Calculated properties

perovskite-structured BaTiO3, (001) film at +2% biaxial strain, space group Amm2, pseudocubic axes a ≤ b by DFT (LDA) (remark: the same calculation in r2SCAN+rVV10 missed its lab check; the cell is polar, so this may be a frozen ferroelectric's response; r2SCAN+rVV10 missed a lab check of how strain shifts anatase's soft mode) → soft phonon frequency for polarization along a 160 cm-1, soft-mode wavenumber along b 160 cm-1, soft-mode wavenumber along c 159 cm-1, soft-mode fraction of the ionic dielectric constant along a 0.22, b-axis soft-mode contribution normalized to the b-axis ionic dielectric constant 0.21, soft-mode share of the c-axis lattice permittivity 0.98
amorphous-phase InGaZnO4, O atom (bonded to 1 In, 1 Ga and 1 Zn; to 1 In, 1 Ga and 2 Zn without the defect; 3.11 Å from the defect) at interstitial H (charge -1; as a hydroxyl; nearest metals Zn at 2.2 Å, Zn at 2.4 Å, In at 2.8 Å, Ga at 2.9 Å and Zn at 3.1 Å) by DFT-r2SCAN (remark: not checked against measurements; a learned potential made the glass; metals trap two of the electrons, and in HSE06 such forms are almost never as stable as charge +1; includes a lasting rearrangement of the glass; without the cell's charged background, about 0.2 eV higher per unit of positive charge; with the core hole its sign may differ) → initial-state O 1s binding energy relative to the average for oxygen in the defect-free film -0.62 eV, ΔE_B(O 1s, initial state) with respect to the same site in the defect-free cell -1.19 eV
(100) crystal plane of beta-phase ZrF4, as a surface, reaction Zr(hfac)* + 3 F* → Zr vacancy + ZrF3(hfac)(g) at a top Zr atom (originally bonded to 6 F), 1.54 nm² cell by r²SCAN+rVV10 (remark: not checked against measurements) → E_des of the etch product 4.07 eV
Cu2O(100) with 5.6 bridging OH/nm² (model of native copper oxide), reaction [C4H9O3P]H* + HfCl4 → [C4H9O3P]HfCl3* + HCl at a full inhibitor layer of butylphosphonic acid (bound by BuPO3H2 + OH* → PC4H10O3* + H2O; 5.6 per nm²), less one molecule per cell,, 1.43 nm² cell, gas at 10 Pa by transition-state theory on HSE06-D3(BJ)//r²SCAN+rVV10 (remark: not checked against measurements; from a constrained structure, not a true saddle; the reference layer relaxed to a lower form; with estimated vibrations) → log10 k_fwd (k_fwd in s⁻¹, adsorbed reactant) at 250 °C -2.4
monoclinic (P21/c) Hf0.5Zr0.5O2 with Ga on 12.5% of the cation sites and Nb on 12.5% of the cation sites, stress-free, one quasi-random Hf12Zr12Ga4Nb4O64 cell by r²SCAN+rVV10 (remark: not checked against measurements) → energy relative to the polar o-phase (Pca2_1) -39.0 meV per formula unit
monoclinic Ga2O3 (β phase, C2/m) with a substitutional W density of 6.3×10²⁰/cm³ (1.67% of the Ga lattice sites), periodic array of neutral dopants, site beside 6 O, at the undoped r2SCAN lattice, site symmetry m, no spin-orbit coupling by LAK on r²SCAN geometries (remark: not checked against measurements; dopant states pin the Fermi level, so the carrier count is an estimate) → mean energy of the minority-spin W d level in the conduction band (above the valence band edge) 6.49 eV, bottom of the minority-spin W d level in the conduction band (above the valence band edge) 6.12 eV, top of the minority-spin W d level in the conduction band (above the valence band edge) 6.82 eV, occupancy of the minority-spin W d level in the conduction band 0.0 %, share on W of the minority-spin W d level in the conduction band 42 %
Ni substituting for one Ta atom at a depth of 4.2 Å in Si-terminated TaSi2(10-12) by rev-vdW-DF2 (remark: this method missed its lab check on pure metals) → substitutional formation energy referenced to ferromagnetic solid Ni and to solid Ta 2.35 eV
amorphous HfO2 surface with an OH density of 6.7 nm⁻², reaction O-H* + Hf(NMe2)4 → O-Hf(NMe2)3* + HNMe2 (Hf(NMe2)4 = tetrakis(dimethylamido)hafnium) at a full inhibitor layer of 1,2,4-triazole (bound by triazole + OH* → C2H2N3* + H2O; 4.2 per nm²), less one molecule per cell,, 1.19 nm² cell, gas at 10 Pa by transition-state theory on rev-vdW-DF2//r²SCAN+rVV10 (remark: not checked against measurements; from a constrained structure, not a true saddle; one patch of a glass that a learned potential made; the top may be a constrained point on the way into the layer; with estimated vibrations) → base-10 logarithm of the per-site net rate in s⁻¹ at 150 °C, assuming no competing reactions -5.1, base-10 logarithm of the per-site net rate in s⁻¹ at 250 °C, assuming no competing reactions -5.6, base-10 logarithm of the per-site net rate in s⁻¹ at 350 °C, assuming no competing reactions -5.9